| compound | symmetry | theory | distance between nearest magnesium atoms [angstrom] | d_NN(Sr–Mg) [angstrom] |
|---|---|---|---|---|
| Mg1 Sr1 | C2/m | r²SCAN | 3.09 | 3.70 |